zinc oxide, technetium-on-zinc substitution, charge +2, spin 1/2, about Cs symmetry, nucleus: Zn with 4 O at 1.97 to 2.02 Å, 3.42 Å from the atom with the most spin
functional: PBEsol on HSE06 geometries
remark: the ground state is unsure
quadrupole coupling eQVzz/h of ⁶⁷Zn: 6.90 MHz
net spin on the atom (in its Voronoi cell): 0.006 electrons